DFT results

crystal; symmetry; case; theory; remark; energy of substitution [eV]
In3GaP2As2; R3m; Si substituting for As (next to 3 Ga and 1 In), 1 in 8; DFT-PBE; -; 1.43
Ga3AsP2; No. 4; tin substitutional on gallium (site 2 of 3), on 1 of 12 sublattice sites; DFT-PBE; doubtful: it includes the strain energy of another functional's geometry; 1.47